HSE06 hybrid DFT run on zircon-type ZrSiO₄, migration of the Mn interstitial, path: the lowest for long-range travel along one line, charge 0 (remark: the supercell may bias an open shell's anisotropy; an unconfirmed saddle; not checked against measurements) finished: rate of change of the diffusion barrier with equibiaxial tensile strain in the (001) plane = 35 meV/%, lowest (signed) strain coefficient of the migration energy among orientations, under uniaxial tension along [100] = 6 meV/%, maximum strain derivative of the migration barrier over orientations, uniaxial stress along [100] (tensile strain positive) = 28 meV/%
HSE06 hybrid DFT run on hafnon (HfSiO₄), migration of the Mo interstitial, path: the lowest for long-range travel along one line, charge +2 (remark: the supercell may bias an open shell's anisotropy; not checked against measurements) finished: rate of change of the diffusion barrier with equibiaxial tensile strain in the (001) plane = -146 meV/%, lowest (signed) strain coefficient of the migration energy among orientations, under uniaxial tension along [100] = -81 meV/%, maximum strain derivative of the migration barrier over orientations, uniaxial stress along [100] (tensile strain positive) = -58 meV/%
GGA-PBEsol run on monoclinic ZrO₂, migration of the Mn interstitial, path: the lowest for long-range travel along one line, charge +2 (remark: a change of spin could lower the barrier; a rival form or path lies close; the supercell may bias an open shell's anisotropy; not checked against measurements) finished: rate of change of the diffusion barrier with equibiaxial tensile strain in the (001) plane = -45 meV/%, strain sensitivity of the diffusion (migration) barrier, ∂Em/∂ε, uniaxial stress along [100], tension positive = 19 meV/%
HSE06 hybrid DFT run on anatase TiO₂ in I4₁/amd, tetragonal, migration of the Fe interstitial, path: the lowest for long-range travel, charge +3 (remark: the supercell may bias an open shell's anisotropy; not checked against measurements) finished: rate of change of the diffusion barrier with equibiaxial tensile strain in the (001) plane = 46 meV/%, lowest (signed) strain coefficient of the migration energy among orientations, under uniaxial tension along [100] = -53 meV/%, maximum strain derivative of the migration barrier over orientations, uniaxial stress along [100] (tensile strain positive) = 89 meV/%
HSE06 hybrid DFT run on theta-Al2O3 in C2/m, Cr migration by the interstitial mechanism, path: the lowest for long-range travel along one line, charge 0 (remark: a rival form or path lies close; the supercell may bias an open shell's anisotropy; not checked against measurements) finished: rate of change of the diffusion barrier with equibiaxial tensile strain in the (001) plane = 22 meV/%, strain sensitivity of the diffusion (migration) barrier, ∂Em/∂ε, uniaxial stress along [100], tension positive = -2 meV/%
GGA-PBEsol run on rutile SnO2 in P42/mnm, Fe migration by the interstitial mechanism, path: the lowest for long-range travel along one line, charge +3 (remark: the supercell may bias an open shell's anisotropy; not checked against measurements) finished: rate of change of the diffusion barrier with equibiaxial tensile strain in the (001) plane = -27 meV/%, strain sensitivity of the diffusion (migration) barrier, ∂Em/∂ε, uniaxial stress along [100], tension positive = -5 meV/%